Computed values

According to HSE06-D3(BJ)//r²SCAN+rVV10, MoCl5 adsorbed on a full inhibitor layer of butyltrihydroxysilane (bound by Si(nBu)(OH)3 + H* → SiC4H11O2* + H2O; 2.8 per nm²), less one molecule per cell, on amorphous SiO2 with 4.1 OH per nm² (1.45 nm² cell) (remark: not checked against measurements; one patch of a glass that a learned potential made; the slab has a lower form) has an energy change on adsorption of the intact molecule (negative if bound) of -1.45 eV.
According to harmonic transition-state theory on rev-vdW-DF2, the elementary step MoOCl4* → MoOCl3* + Cl* on B-covered Mo(110) with 23.2 preadsorbed B atoms per nm² (slab area 1.12 × 10⁻¹⁴ cm² per cell) (remark: this method missed its lab check on clean surfaces' barriers; an adsorbed state may be short-lived) has a 200 °C forward rate constant, log10(k/s⁻¹) of 10.2, a 300 °C forward rate constant, log10(k/s⁻¹) of 10.5 and a 400 °C forward rate constant, log10(k/s⁻¹) of 10.8.